Calculated properties

With r²SCAN+rVV10, we obtain for the reaction HfCp(NMe2)3 → Hf(C5H5)(NMe2)2* + NMe2* (HfCp(NMe2)3 = (cyclopentadienyl)tris(dimethylamido)hafnium) at a full inhibitor layer of butylphosphonic acid (bound by BuPO3H2 → PC4H10O3* + ½ H2; 5.4 per nm²), less one molecule per cell, on bare W(110) (1.48 nm² cell) (remark: not checked against measurements; a surface atom is drawn up, over an unknown barrier; from a constrained structure, not a true saddle; the inhibitors move aside, over an unknown barrier; the reference layer relaxed to a lower form) a saddle-point energy relative to the isolated reactants of 9.43 eV, a barrier height measured from the adsorbed state of 10.06 eV and a transition-state destabilization by the inhibitor (positive if raised), inhibited minus uninhibited surface at their respective best sites of 12.40 eV.

Calculations on wurtzite GaN with 8.33% Sr and 8.33% Sn on the cation sublattice (no applied stress, one SQS realization with cell contents Ga$_{40}$Sr$_{4}$Sn$_{4}$N$_{48}$) with r²SCAN+rVV10 yield a mean q$_{B}$(Ga) of 1.64 e, a mean q$_{B}$(Sr) of 1.45 e, a mean q$_{B}$(Sn) of 2.04 e and a mean q$_{B}$(N) of -1.66 e.

Calculations on interstitial Zr in diamond cubic Si (space group Fd-3m) (charge +1, spin 3/2, about Td symmetry, nucleus: Si with 4 Si at 2.34 to 2.47 Å and 1 Zr at 2.81 Å, 2.81 Å from the atom with the most spin, mean of 6 alike) with DD-PBE0 on HSE06 geometries (remark: the isotropic part lacks core polarization) yield an A$_{iso}$(²⁹Si) of 0.24 MHz and an A$_{dip}$(²⁹Si) (A∥ = A$_{iso}$ + 2A_dip) of -3.92 MHz.

Calculations on the reaction Ru(PhEt)(Et-chd) → Ru(PhEt)* + Et-chd* (Ru(PhEt)(Et-chd) = (1-ethyl-1,4-cyclohexadiene)(ethylbenzene)ruthenium) at a full inhibitor layer of acetylacetone (enol) (bound by Hacac → C5H7O2* + ½ H2; 2.5 per nm²), less one molecule per cell, on bare Ru(0001) slab (1.57 nm² surface unit cell, gas-phase pressure of 10 Pa) with transition-state theory on r²SCAN+rVV10 (remark: not checked against measurements; a spectator ligand has slipped on or left its metal; from a constrained structure, not a true saddle; the inhibitors move aside, over an unknown barrier; with estimated vibrations) yield a log10 of the net turnover frequency in s⁻¹ at 150 °C, neglecting competing reactions of -18.0, a log10 of the net turnover frequency in s⁻¹ at 250 °C, neglecting competing reactions of -14.6 and a log10 of the net turnover frequency in s⁻¹ at 350 °C, neglecting competing reactions of -12.3.

With r²SCAN on r²SCAN+rVV10 geometries, we obtain for a surface Si atom (bonded to 3 N, and to O of the adsorbate; 2.2 Å below the adsorbate-free surface's top heavy atom) beside reacted MeCHO (inserted into a surface Si-N bond) on amorphous Si3N4 with 4.3 NH2 and 4.3 NH per nm² (coverage 0.86 per nm²) (remark: one small patch, and a learned potential made the glass; the surface is metastable, as it has a lower form; other products may be lower) a ground-state partial charge on Si from Bader analysis of 3.11 e and a Bader charge of Si with the core hole (hole charge included) of 3.13 e.

Calculations on the band of the torsion of OH bonded to Hf (mixed with the bend of OH bonded to Hf; 2 modes per cell) at the reacting site after the step Mo(CO)6 → Mo(CO)5* + CO on hydroxylated m-HfO$_{2}$($\bar{1}$11) surface (OH coverage: 2.3 nm⁻² terminal, 2.3 nm⁻² bridging) (1.3 nm² supercell) with rev-vdW-DF2 (remark: not checked against measurements; the product may have lower forms; less sure, as it couples to atoms that were held) yield an IR intensity per cell from the dynamic dipole normal to the surface of 47 km/mol.

With optB88-vdW//rev-vdW-DF2, we obtain for the conversion of adsorbed C$_{2}$H$_{2}$ and adsorbed oxygen into adsorbed CHC and adsorbed OH on Mo(111) (remark: not checked against measurements) a ΔE$_{rxn}$ (species adsorbed separately) of 0.27 eV.

With r²SCAN+rVV10, we obtain for rutile TiO2 with 2 Ga for Ti and 1 Mo for Ti in 8 formula units (lowest arrangement found, stress-free, space group Imm2, the ideal rutile cell's axes a ≤ b) (remark: not checked against measurements) a lattice constant a of 4.593 Å, a unit-cell edge length b of 4.593 Å, a unit-cell edge length c of 2.966 Å, a volume per formula unit of 31.27 Å3 and a max(abs(α − 90°), abs(β − 90°), abs(γ − 90°)) of 1.6 °.

Calculations on the dissociation of SiIN(CH$_{3}$)$_{2}$* into SiN(CH$_{3}$)$_{2}$* and I* on the Si-terminated HfSi(210) surface (lattice parameters b < c < a) with optB88-vdW//rev-vdW-DF2 (remark: the same calculation in rev-vdW-DF2 missed its lab check; no saddle was found on the path) yield a maximum energy along the proposed reaction path, relative to the adsorbed reactant of 0.13 eV.

Calculations on the dissociation of an isolated InFI$_{2}$ molecule into InI$_{2}$ and F⁻ upon capture of a free electron with ωB97M-V//ωB97X-D3(BJ) (remark: not checked against measurements) yield a thermochemical onset at 0 K of 1.13 eV.

Calculations on fluorine trapped by the aluminum vacancy in ScAl (space group #221) (F coordinated by 1 Al and 4 Sc) with r²SCAN (remark: rough, from a coarse k-mesh) yield an Ω$_{rel}$ of -1.0 Å3.

Calculations on Sc on a lattice site in Ta (space group #229) with r²SCAN + defect scattering theory yield a dilute-limit defect resistivity per at.% of 2.42 μΩ cm per at.%.

With GGA-PBEsol, we obtain for the band of the bend of OH bonded to Hf and Si (mixed with the wag of NH2 bonded to Hf and N; 2 modes per cell) at the reacting site after the step O-HfCl3* + N2H4 → O-HfCl2(NHNH2)* + HCl (earlier: HfCl4 binds at O-H and loses Cl as HCl) on α-cristobalite SiO2(101) with 4.9 single silanols per nm² (1.6 nm² cell) (remark: not checked against measurements; the product may have lower forms) an IR intensity per cell from the dynamic dipole normal to the surface of 330 km/mol.

With r²SCAN+rVV10//rev-vdW-DF2, we obtain for the reaction CHOH* → HCO* + H* on Pt(111) (remark: the same calculation in rev-vdW-DF2 missed its lab check) an activation barrier relative to the adsorbed reactant of 0.32 eV.

With r²SCAN with HSE06 band edges, we obtain for Co on Ge's site in zinc-blende GeSi (space group F-43m) (remark: a charge may not be stable; this method missed its lab check) a highest stable defect charge state of 1 e and a minimum stable charge q$_{min}$ of -2 e.

Calculations on a substitutional Al impurity at the Ga site in β-Ga$_{2}$O$_{3}$ (neutral defect on the tetrahedral Ga site, concentration 1 × 10²⁰ cm⁻³, directionally averaged) with r²SCAN + T-matrix and Boltzmann transport (remark: this method missed its lab check) yield a lattice thermal conductivity (T = 300 K, boundary mean free path Λ$_{b}$ = 20 nm) of 5.84 W/m·K, a lattice thermal conductivity (T = 300 K, boundary mean free path Λ$_{b}$ = 100 nm) of 9.62 W/m·K and a lattice thermal conductivity (T = 300 K, boundary mean free path Λ$_{b}$ = 1000 nm) of 14.7 W/m·K.

Calculations on a Zn atom (with a share of the trapped electrons; neighbours O at 1.93, 1.94 and 2.15 Å; nearest metal In at 2.64 Å; 1.76 Å from the defect) at an O vacancy holding one H (charge -1; as H on metal; the missing O was bonded to 2 In, 1 Ga and 1 Zn; nearest metals Zn at 1.8 Å, In at 1.8 Å, Zn at 2.5 Å, In at 2.7 Å and In at 3.5 Å) in amorphous In-Ga-Zn-O (In:Ga:Zn = 4:1:1) with r²SCAN ΔSCF (remark: not checked against measurements; a learned potential made the glass; it may ionize in a larger cell; metals trap two of the electrons, and in HSE06 such forms are almost never as stable as charge +1; without the cell's charged background, about 0.2 eV higher per unit of positive charge) yield a Zn 2p BE shift vs. mean Zn BE of the defect-free film of -0.20 eV.

With HSE06//r²SCAN+rVV10, we obtain for the reaction O(surface) + Br2(g) → 2 Br(surface) + 1/2 O2(g) on initially bare wurtzite-structure ZnO(10$\bar{1}$0) in which each of 6.0 O per nm² has been replaced by 2 Br (surface unit cell of 1.34 nm²) (remark: not checked against measurements) an average reaction energy from zero to this coverage of -0.46 eV.

With r²SCAN+rVV10, we obtain for polar orthorhombic (Pca21) ZrO2 with Ti on 6.25% of the cation sites ((111) film at -2% biaxial strain, one quasi-random Zr30Ti2O64 cell, single domain, axis 1 the long one and 3 along the polarization as counted from fluorite) (remark: not checked against measurements) an effective piezoelectric coefficient d$_{33}$,f of a clamped film along the film normal of -3.06 pm/V.

Calculations on the reaction HF(g) → HF(surface, split or whole) on hydroxylated α-phase Al$_{2}$O$_{3}$(0001) with 15.3 bridging OH per nm², after adsorbing 1.5 HF per nm² (surface unit cell of 1.37 nm²) with r²SCAN+rVV10 (remark: not checked against measurements; a rebuilt layer, which a real surface needn't reach) yield an average reaction energy from zero to this coverage of -1.37 eV and a mean reaction energy between 0.7 nm⁻² and this coverage of -1.36 eV.

Calculations on polar o-HfO$_{2}$ co-doped on the cation sublattice with Gd (6.25%) and Nb (6.25%) (no applied stress, one SQS realization with cell contents Hf$_{28}$Gd$_{2}$Nb$_{2}$O$_{64}$) with GGA-PBEsol yield an average clamped static dielectric constant of 23.8, an ε$_{aa}$(0) at fixed strain, a being the long axis of 21.1, a static dielectric constant along b at fixed strain of 26.5 and a static k value along the polar c axis at fixed strain of 23.7.

Calculations on the reaction TiF2* → TiF* + F* on Si-terminated C49-TiSi2(021) (axes a < c < b) with harmonic transition-state theory on optB88-vdW//rev-vdW-DF2 (remark: the same calculation in rev-vdW-DF2 missed its lab check on barriers; the surface itself rearranges) yield a decadic logarithm of the forward rate coefficient in s⁻¹ at 200 °C of 6.6, a decadic logarithm of the forward rate coefficient in s⁻¹ at 300 °C of 7.8 and a decadic logarithm of the forward rate coefficient in s⁻¹ at 400 °C of 8.6.

With r²SCAN, we obtain for Li migration by the interstitial mechanism in cubic Y2O3 (space group Ia-3) (path: the lowest for long-range travel, charge +1) (remark: not checked against measurements) a migration energy E$_{m}$ at ΔV/V$_{0}$ = -1.5% (hydrostatic) of 0.789 eV, a migration energy E$_{m}$ at ΔV/V$_{0}$ = +1.5% (hydrostatic) of 0.865 eV, a lowest migration barrier over all orientations under -2% biaxial strain in the (001) plane of 0.751 eV, a lowest migration barrier over all orientations under +2% biaxial strain in the (001) plane of 0.869 eV, a migration energy at -1% strain under uniaxial stress along [110], most favorable orientation of 0.811 eV and a migration energy at +1% strain under uniaxial stress along [110], most favorable orientation of 0.841 eV.

Calculations on indiffusion of atomic hydrogen at the nickel/silicon-terminated NiSi(111) surface (axes b < a < c, 1.3 H atoms/nm², from its most stable site up to 2.15 Å deep to that 2.15 to 4.3 Å deep) with rev-vdW-DF2 (remark: not checked against measurements) yield an overall electronic energy barrier (w/o ZPVE) of 0.40 eV, a zero-point vibrational energy (ZPVE) correction to the barrier height of -0.01 eV and a pre-exp. factor (300 °C) of 9.7e+12 s⁻¹.

Calculations on a Zn atom (bonded to 5 O; 3.19 Å from the defect) at an O vacancy (charge +2; the missing O was bonded to 1 In, 2 Ga and 1 Zn; nearest metals In at 2.3 Å, Zn at 2.3 Å, Ga at 2.4 Å, Ga at 2.7 Å and Ga at 2.9 Å) in non-crystalline InGaZnO$_{4}$ with r²SCAN (remark: not checked against measurements; a learned potential made the glass; includes a lasting rearrangement of the glass; without the cell's charged background, about 0.2 eV higher per unit of positive charge; with the core hole its sign may differ) yield an initial-state zinc 1s core-electron binding energy minus its mean value in the film without defects of 0.02 eV and an initial-state contribution to the Zn 1s binding energy shift, referenced to the same atom with no defect present of -0.05 eV.

Calculations on the reaction C5H4N* + H2O → pyridine + OH* at a full inhibitor layer of pyridine (bound by pyridine → C5H4N* + ½ H2; 4.7 per nm²) on bare Cu(111) slab (1.48 nm² surface unit cell) with r²SCAN+rVV10 (remark: this method missed its lab check on layers' densities and losses) yield a reaction energy from the separated reactants to the adsorbed products of -0.53 eV, a reaction energy including product desorption, relative to the separated reactants of 0.17 eV and a product desorption energy of 0.69 eV.

With HSE06 on r²SCAN+rVV10 geometries, we obtain for antipolar orthorhombic (Pbca) ZrO2 with Ge on 6.25% of the cation sites (clamped to the polar phase's (111) plane at +2% biaxial strain, in its own lowest orientation, one quasi-random Zr30Ge2O64 cell) (remark: not checked against measurements; the polar phase is strongly distorted) an energy relative to the polar orthorhombic Pca2_1 film of 57.3 meV per formula unit.

Calculations on fluorine substituting for oxygen in amorphous indium gallium oxide with In:Ga = 3:1 (at the oxygen site bound to gallium at 1.81 and 1.99 Å and to indium at 2.10 Å before defect formation) with r²SCAN (remark: a learned potential made the glass; not checked against measurements; one site in one model) yield an energy of the oxygen vacancy filling reaction with half a molecule of F$_{2}$ (defect charge 0 unfilled and +1 filled, Fermi level at the conduction band minimum, negative if favoured) of -4.72 eV and an energy of the oxygen vacancy filling reaction with half a molecule of F$_{2}$ (defect charge +2 unfilled and +1 filled, Fermi level at the conduction band minimum, negative if favoured) of -4.04 eV.

Calculations on a substitutional B impurity at the N site in wurtzite AlN (defect charge -2, concentration 1e20 cm⁻³, carrier-phonon scattering not included) with r²SCAN + T-matrix and Boltzmann transport (remark: this method missed its lab check on dopants that give free carriers; the defect's scattering is probably a little low; the change in the bonds probably reaches beyond the atoms calculated) yield a mode-averaged phonon-defect scattering rate at ν = 2 THz of 0.83 ns⁻¹, a mode-averaged phonon-defect scattering rate at ν = 3 THz of 130 ns⁻¹, a mode-averaged phonon-defect scattering rate at ν = 4 THz of 13 ns⁻¹, a mode-averaged phonon-defect scattering rate at ν = 6 THz of 48 ns⁻¹, a mode-averaged phonon-defect scattering rate at ν = 8 THz of 86 ns⁻¹ and a mode-averaged phonon-defect scattering rate at ν = 12 THz of 85 ns⁻¹.

Calculations on the gas-phase reaction Ti(NHEt)(NMe2)3 → TiH(NMe2)3 + HN=CHMe with ωB97M-V//PBE0-D3(BJ) (remark: not checked against measurements; the saddle lies below the separated products) yield a single-step enthalpy barrier at 298 K of 171.9 kJ mol⁻¹, a ΔG^‡ for one step at 298 K, 1 bar of 179 kJ mol⁻¹, a ΔG^‡ for one step at 500 K, 1 bar of 182 kJ mol⁻¹ and a ΔG^‡ for one step at 700 K, 1 bar of 183 kJ mol⁻¹.

With RPBE//rev-vdW-DF2, we obtain for an adsorbed F atom on the Al-terminated RuAl(100) surface precovered with 5.6 CH$_{3}$/nm² (1.07 nm² surface supercell) (remark: the same calculation in rev-vdW-DF2 missed its lab check on clean surfaces) a surface binding energy of the adsorbate, E$_{b}$ (negative if bound) of -5.04 eV and a change in E$_{ads}$ with respect to the pristine surface (positive = less strongly bound) of 0.52 eV.

Calculations on the aqueous cleavage of the Si-O bond of Si(CH2NH2)(OH)2-OSiH3 (a cluster model of a low-k film or a silane's monolayer) by water (model with 3 extra explicit waters, reacting associatively in pure water) with ωB97M-V/C-PCM//B3LYP-D4 (remark: this method missed its lab check) yield a G(reactant complex) − G(separated reactants) at 25 °C of -37.8 kJ mol⁻¹, a first transition-state free energy with respect to infinitely separated reactants (silicon–oxygen bond formation and hydrogen transfer, 25 °C) of 11.5 kJ mol⁻¹, a free energy of the adduct intermediate relative to the isolated reactants at 25 °C of -21.8 kJ mol⁻¹, a Gibbs free energy change ΔG on going from the separated reactants to the second TS (Si–O scission) at 25 °C of 7.1 kJ mol⁻¹ and a Gibbs energy ΔG of the post-reactive complex relative to the reactants at infinite separation (25 °C) of -34.0 kJ mol⁻¹.